BaTiGe₂O₇ [C2, no. 5], T = 600 K; r2SCAN; lattice thermal conductivity 1.9 W/(m K); isotopically pure lattice thermal conductivity 1.9 W/(m K); lattice thermal conductivity in 100 nm grains 1.8 W/(m K); lattice thermal diffusivity 0.68 mm²/s; isochoric heat capacity 2.84 MJ/(m³ K); heat capacity weighted anharmonic linewidth percent of frequency 5.4
ZrO(SO4) [Pnma]; r2SCAN (remark: has imaginary modes); electronic permittivity 2.84; refractive index 1.69; birefringence 0.086; reflectance below the gap 0.065; electronic polarisability 10.3 Å³ per formula unit; highest polar longitudinal frequency 1276 cm-1